quartz (silica) in P3$_2$21, lithium interstitial (Li$_\text{i}$), 0 charge state, S = 1/2, symmetry close to C1
functional: PBEsol on HSE06 geometries
remark: this charge is never the stable one; its structure isn't quite that of the measured centre
net spin on all the Li atoms: 0.01 electrons
net spin on all the O atoms: 0.48 electrons
net spin on all the Si atoms: 0.52 electrons